Computed values

LAK on r2SCAN geometries gives an O atom (bonded to 1 Ga and 3 Zn; 3.87 Å from the defect) at interstitial H (charge -1; as a hydroxyl; nearest metals In at 2.6 Å, Zn at 2.6 Å, Ga at 2.7 Å, In at 2.7 Å and In at 2.7 Å) in amorphous InGaZnO4 (remark: such values missed their lab check; a learned potential made the glass; metals trap two of the electrons, and in HSE06 such forms are almost never as stable as charge +1) a ¹⁷O C_Q of -2.18 MHz.